When RhCo5 in P-62m is calculated with r2SCAN+rVV10, the formation energy per atom is 0.00 eV atom⁻¹. We ran MACE-MPA-0 (machine-learned potential) on Ti2TaMn3 in P4/mmm and found that its formation energy per atom is -0.31 eV atom⁻¹. When MgAgZn2S4 in Ama2 is calculated with HSE06, the formation energy per atom is -0.77 eV atom⁻¹. We ran PBEsol on Na2InGaSe4 in I-4 and found that its formation energy per atom is -0.80 eV atom⁻¹. When In4BNP4 in R3m is calculated with PBEsol, the formation energy per atom is 0.09 eV atom⁻¹. We ran r2SCAN on Ag2TlInS4 in I-4 and found that its formation energy per atom is -0.40 eV atom⁻¹. When Hf2FeCu in P4/mmm is calculated with r2SCAN-L, the formation energy per atom is -0.18 eV atom⁻¹. We ran SCAN+rVV10 on KNiCl3 in Pm-3m (remark: not the ground state; doubtful) and found that its formation energy per atom is -1.40 eV atom⁻¹.